When LaRhGe (space group I41md) is calculated with PET-OMat-S (machine-learned potential), the ΔH$_{f}$ is -0.9 eV per atom.

When GaAsO$_{4}$ (gallium arsenate) (space group F$\bar{4}$3m) is calculated with DFT (PBEsol), the static ε$_{r}$ is 6.

We ran DFT (PBEsol) on BrHN$_{2}$Sr$_{4}$ (space group R$\bar{3}$m) and found that its lowest ω$_{opt}$(Γ) (< 0 if imaginary) is 42.89 1/cm, its ⟨ε$_{∞}$⟩ is 5.435, its directionally averaged long-wavelength refractive index is 2.331 and its optical birefringence (extraordinary minus ordinary) is -0.045.

We ran HSE06 hybrid DFT on Ba3CaFe2O9 (space group P-3m1) and found that its atomic volume is 13 Å3/atom.

We ran DFT-LDA on CCsFO$_{3}$Sr (space group P$\bar{6}$m2) (remark: doubtful: it includes the strain energy of another functional's geometry) and found that its ΔH$_{f}$ is -2.7 eV per atom.

When CHfRu (space group P$\bar{6}$2m) is calculated with DFT (PBEsol), the density of states within about 0.2 eV of the Fermi energy is 0.508 states/eV per atom, the modulus of rigidity (Hill average) is 145.8 GPa, the VRH-averaged elastic modulus E is 372.1 GPa, the elastic modulus C$_{11}$ is 461.7 GPa, the elastic modulus C$_{12}$ is 176.0 GPa and the elastic modulus C$_{13}$ is 193.1 GPa.

When K$_{2}$SSbScTe$_{3}$ (space group Pm) (ε_[001] = -1.2%, uniaxial) is calculated with r2SCAN+D3(BJ)-ATM, the calculated band-gap energy is 1.7 eV.

We ran r2SCAN meta-GGA on Ba3NiO4 (space group R-3c) (+1.2% uniaxial strain along [11-20]) and found that its strain averaged over the two transverse directions is -0.385 %.

When B1 barium telluride is calculated with DFT (PBEsol), the modulus of rigidity (Hill average) is 17.85 GPa, the VRH-averaged elastic modulus E is 45.18 GPa, the elastic modulus C$_{11}$ is 78.44 GPa, the elastic modulus C$_{12}$ is 8.98 GPa, the elastic modulus C$_{44}$ is 11.04 GPa and the maximum zone-centre vibrational frequency of the computational cell is 103.2 1/cm.

When CdO$_{5}$Sn$_{2}$ (space group Cmcm) is calculated with SevenNet-l3i5 (machine-learned potential), the modulus of rigidity (Hill average) is 40.59 GPa, the VRH-averaged elastic modulus E is 110.3 GPa, the Poisson's ratio (Hill) is 0.359, the v$_{L}$ (polycrystal) is 5.519 km s⁻¹, the transverse sound velocity v$_{t}$ of the polycrystalline aggregate is 2.588 km s⁻¹ and the Debye characteristic temperature from elastic data is 353.9 K.

When Al$_{2}$InN$_{3}$ (space group P$\bar{3}$m1) (ε_[1$\bar{1}$00] = +3%, uniaxial) is calculated with r2SCAN meta-GGA, the lowest ω$_{opt}$(Γ) (< 0 if imaginary) is 152.1 1/cm, the lattice thermal conductivity (κ$_{xx}$ + κ$_{yy}$ + κ$_{zz}$)/3 at 300 K is 10.49 W/(m K), the κ$_{L}$ (⊥ c, 300 K) is 10.85 W/(m K) and the average lattice thermal conductivity of the isotopically pure crystal at 300 K is 10.49 W/(m K).

We ran HSE06 hybrid DFT on LiO$_{4}$RbW (space group I$\bar{4}$) (ε_[001] = -1.2%, uniaxial) and found that its atomic volume is 19 Å3/atom.